monoclinic Pb<sub>6</sub>Se<sub>5</sub>Te (C2/m); r2SCAN (remark: doubtful); directionally averaged hole effective mass (harmonic mean) 0.135 mₑ
KCaAs (P4/nmm); PBEsol (remark: without LO-TO splitting); ω<sub>max</sub>(Γ) 228 cm^-1
orthorhombic Mo<sub>3</sub>Ag<sub>2</sub>Cu<sub>3</sub> (Amm2); HSE06; density of electronic states g(E) within roughly 0.2 eV on either side of the Fermi level 0.357 states/eV per atom
tetragonal Zr<sub>2</sub>PdGa (P4/mmm); rev-vdW-DF2; density of electronic states g(E) within roughly 0.2 eV on either side of the Fermi level 0.725 states/eV per atom
RbAg2H2F (I4/mmm); PBEsol; min. optical phonon freq. at Γ (imag. as negative) -698.2 cm^-1
trigonal Pb<sub>2</sub>SnSTe<sub>2</sub> (P3m1); PBEsol; min. optical phonon freq. at Γ (imag. as negative) 32.07 cm^-1
orthorhombic Pd<sub>6</sub>CuAu<sub>2</sub>Zn<sub>3</sub> (Cmmm); PBEsol; formation energy -0.36 eV per atom
3R-MoSe<sub>2</sub>, +1.2% biaxial strain in the (0001) plane; r2SCAN+rVV10; energy difference ΔE with respect to the unstrained lattice 4.002 meV atom⁻¹; direction-averaged in-plane stress σ<sub>ip</sub> (positive for tension) 2.560 GPa
triclinic Sc<sub>2</sub>TeSe<sub>3</sub> (P1); r2SCAN; formation energy -1.48 eV per atom
tetragonal YZrIr<sub>2</sub>Al (I-4m2), +1.2% uniaxial strain along [001]; HSEsol+SOC; volume 19.4 Å^3/atom
monoclinic LiCuP<sub>2</sub> (C2/m); r2SCAN (remark: doubtful: the gap is so narrow that the bands may be inverted); directionally averaged hole effective mass (harmonic mean) 0.462 mₑ
hexagonal ScZrN (P-6m2); HSE06; density of electronic states g(E) within roughly 0.2 eV on either side of the Fermi level 0.238 states/eV per atom; G<sub>Hill</sub> 75.64 GPa; Young's modulus (Voigt–Reuss–Hill average) 189.9 GPa; elastic stiffness coefficient c<sub>11</sub> 307.4 GPa; elastic stiffness coefficient c<sub>12</sub> 81.92 GPa; elastic stiffness coefficient c<sub>13</sub> 42.01 GPa